Computed values

crystal; system; theory; remark; result
MgO:Be (rock salt, 1 Be_Mg in 16 f.u.); (001) film clamped to the lattice of NbN, space group Cm, pseudocubic axes a ≤ b, single domain at 0 K and fixed strain; PBEsol; "the same calculation in r2SCAN+rVV10 missed its lab check; r2SCAN+rVV10 misses the rise in permittivity seen in real (Be,Mg)O films"; "average static permittivity ⟨ε_s⟩ 14.7; out-of-plane static κ 8.07; static ε_r (E ∥ a) 18.0; static ε_r along b 18.0; zero-frequency relative permittivity for E ∥ c 8.07"
perovskite SrTiO₃ with 1 Mg and 2 Nb both substituting for Ti per 4 formula units; 0 K clamped monodomain response, lowest-energy atomic arrangement found, zero-stress geometry in P1, axes a_pc ≤ b_pc ≤ c_pc; r2SCAN+rVV10 with PBEsol's Born charges and ε∞; "this method missed its lab check; a very soft mode makes the permittivity uncertain along one axis; functionals disagree on how polar it is; the cell is polar, so this may be a frozen ferroelectric's response; omits the quantum motion that keeps real SrTiO3 non-polar"; "average static permittivity ⟨ε_s⟩ 142; static ε_r (E ∥ a) 266; static ε_r along b 82.9; zero-frequency relative permittivity for E ∥ c 76.3"